Al2LuO6Sc (space group No. 121); HSEsol; calculated direct band gap: 4.708 eV
Si3Ge2Sn (space group P3m1); PET-MAD-S 1.6 (machine-learned potential); volume: 23.2 Å3/atom
InAl2As3 (space group P3m1); DFT (PBE); density: 4.282 g/cm3; mean NN distance: 2.506 Å; unit cell dimension a: 4.158 Å; c-axis lattice parameter: 10.19 Å; average distance from the As site to its 4 nearest neighbors: 2.548 Å
As2GaIn2Sb (space group No. 44), +1.5% equibiaxial strain in (001); DFT (PBE); maximum first-shell As–neighbour separation r_max: 2.700 Å; perpendicular strain ε⊥ along the (001) normal: -1.485 %